DFT results

2H-SnS2 (#164), uniaxial strain ε = +1.6% along [11-20]
functional: r2SCAN+rVV10
strain energy: 2.179 meV atom⁻¹
stress along the uniaxial loading direction (positive for tension): 1.875 GPa